Computed values

| crystal | space group | measured | theory | remark | net moment [μB per atom] |
|---|---|---|---|---|---|
| Lu3Ru4Ge13 | Pm-3n | - | r²SCAN | - | 0.00 |
| ZnSc2Se4 | Pnma | - | r²SCANh | - | 0.00 |
| Rb8Hg2In5VTe16 | P-42m | - | r²SCAN+rVV10 | - | 0.00 |
| FeCr2O4 | Cmcm | FeCr2O4 (spinel, Fd-3m): saturation moment per atom = 0.12 μB (4 K) | r²SCAN+U | - | 0.00 |
| LiSr5GdMg5O12 | P21/m | - | HSEsol | the magnetic order is undecided | 0.29 |
| Ni4GeAs | Pnma | - | r²SCAN | - | 0.00 |
| Li2Si6O13 | P-1 | - | r²SCAN | - | 0.00 |
| hcp In | - | - | r²SCAN+rVV10 | - | 0.00 |
| Li2CaSn2Te4 | R-3m | - | r²SCAN | - | 0.00 |
| SrMn4(PO4)6 | C2 | - | r²SCAN+U | - | 0.00 |
| FeB-type LaSi | - | - | r²SCAN | - | 0.00 |
| Ce2N | R-3m | - | r²SCAN | - | 0.00 |
| Ti2CN | P4/mmm | - | r²SCAN | - | 0.00 |
| TlY2Sc6Se3S9 | P-3m1 | - | r²SCAN | - | 0.00 |
| Ni2BeB3 | Cmcm | - | r²SCAN | - | 0.00 |
| LaBe2PN4 | P3_121 | - | r²SCAN | - | 0.00 |
| Zn4OTe2S | I-4 | - | HSE06+D3 | - | 0.00 |
| Ba4Mo3Se7 | Fm-3m | - | r²SCAN | - | 0.00 |
| LaCuI4 | P4/nbm | - | r²SCAN+D4 | - | 0.00 |
| U3Ni3Bi4 | I-43d | - | r²SCAN | - | 0.00 |
| Ta6B4C5 | C2/m | - | r²SCAN | - | 0.00 |
| (HBr)(HI) | Pmn2_1 | - | r²SCAN+rVV10 | - | 0.00 |
| NaCaOF | P4/mmm | - | r²SCAN | - | 0.00 |
| BeZnSi2P4 | I-4 | - | r²SCAN+rVV10 | - | 0.00 |